WO3 [P63cm] / HSE06 / calculated largest gap near E$_{F}$: 3.228 eV / calculated electronic gap between occupied and empty levels: 3.228 eV [lab value: WO3 (P21/c): band gap = 2.6 eV (bulk)]
Ti2VC3 [I4/mmm] / PBEsol / density of states N(E) averaged over approximately E$_{F}$ ± 0.4 eV: 0.356 states/eV per atom / polycrystalline shear modulus in the Voigt-Reuss-Hill approximation: 204.5 GPa / polycrystalline Young's modulus (Hill): 495.5 GPa / elastic stiffness c11: 541.3 GPa / elastic stiffness c12: 186.2 GPa / elastic stiffness c13: 126.9 GPa
Sc$_{2}$SiTe(10$\bar{1}$0) slab [R$\bar{3}$m], 3.4 Å thick layer / r2SCAN+SOC / density of states N(E) averaged over approximately E$_{F}$ ± 0.2 eV: 0.499 states/eV per atom
CaPtSi [P2$_{1}$/c] / MS1 / density of states N(E) averaged over approximately E$_{F}$ ± 0.4 eV: 0.253 states/eV per atom
Fe$_{2}$Pd$_{3}$Ni, slab cut parallel to the (100) plane, ~12 Å thick ({112} of the parent tetragonal lattice) / PBEsol / workfunction: 4.41 eV
CaNiSi$_{3}$ [I4mm] / PBEsol / min. optical phonon freq. at Γ (imag. as negative): 149.9 cm^-1
Co$_{2}$AgCu$_{2}$Al$_{5}$(010) slab [Cm], 8.0 Å thick layer / HSE12s (remark: doubtful: it includes the strain energy of another functional's geometry) / surface energy γ: 1.55 J/m2
ZnMoN$_{2}$(11$\bar{2}$0) slab [P6$_{3}$mc], 4.3 Å thick layer / HSE06 / calculated band gap: 0.71 eV
V4InC2Sb [P-6m2], (11-20) surface, 6.1 Å film / r2SCAN+SOC (remark: doubtful: it includes the strain energy of another functional's geometry) / surface energy γ: 1.97 J/m2
RuCo$_{6}$(10$\bar{1}$1) slab [R$\bar{3}$], 12.4 Å thick layer / PBEsol / workfunction: 4.52 eV
La$_{2}$Rh$_{4}$Ga$_{3}$Al [C222], Li atom occupying a Ga lattice site (5-fold site), 1 in every 9 substituted / r2SCAN+D3(BJ)-ATM / density of states N(E) averaged over approximately E$_{F}$ ± 0.4 eV: 0.505 states/eV per atom
CdZnGe2As4 [I-4], Si substituting for Ge (site 2 of 2), 1 in 8 / r2SCAN / energy of substitution: -0.17 eV
Ga3AlP3Sb [Pmm2], neutral P-on-Sb antisite, 32-atom cell, from the pure elements / PBEsol / formation enthalpy: -0.80 eV
LaAuAsH(11$\bar{2}$0) slab [P3m1], 13.0 Å thick layer / PBEsol / VBM depth below vacuum: 4.08 eV
HfMnIrRh(110) slab [F$\bar{4}$3m], 4.4 Å thick layer / PBEsol / net magnetization: 1.04 μB per atom
ThTa2O7 [P-1], neutral O vacancy (site 4 of 7), 40-atom cell, from the pure elements / PBEsol (remark: doubtful: it relaxed to a cell whose proportions differ from the given one's by over 8%) / formation enthalpy: 5.74 eV